Within DD-RSH-CAM, the point defect Agᵢ in ZnTe is found to have a nearest-neighbour Ag–Zn distance, charge state +1 of 2.76 Å.